crystal	space group	case	theory	remark	result
NbSe$_{2}$Br$_{2}$	C2/m	holes	r2SCAN + SOC	The undoped crystal's own electrons and holes change the coefficient by 10 μV/K or more up to 10¹⁹ per cm³ at 900 K, and the second set's often at heavier doping and lower temperature too. Those values, of which some even have their sign reversed, hang on the gap, and on giving electrons and holes the same relaxation time. r2SCAN usually makes a gap too narrow. HSE06 gives these bands a gap of 1.73 eV	Seebeck coefficient at 600 K (doping 1e+18 per cm³) 714 μV/K; Seebeck coefficient at 600 K (doping 1e+19 per cm³) 518 μV/K; Seebeck coefficient at 600 K (doping 1e+20 per cm³) 320 μV/K; Seebeck coefficient at 600 K (doping 1e+21 per cm³) 129 μV/K
Li3B7O12	P-1	-	HSE06	-	electronic permittivity 2.40; refractive index 1.55; birefringence 0.051; reflectance below the gap 0.047; electronic polarisability 15.7 Å³ per formula unit
ZrSi$_{2}$O$_{6}$	C2/c	-	r2SCAN	-	strongest infrared line 824 cm-1; strongest infrared line's intensity 1838 km/mol; total infrared intensity 9065 km/mol; highest polar longitudinal frequency 1186 cm-1
Bi$_{4}$FeAl$_{7}$O$_{18}$	P2	-	r2SCAN+U and HSE06	-	elastic constant (C44) 83.0 GPa; elastic constant (C55) 99.2 GPa; elastic constant (C66) 60.9 GPa; elastic constant (C15) 0.2 GPa; elastic constant (C25) 4.3 GPa; elastic constant (C35) -0.7 GPa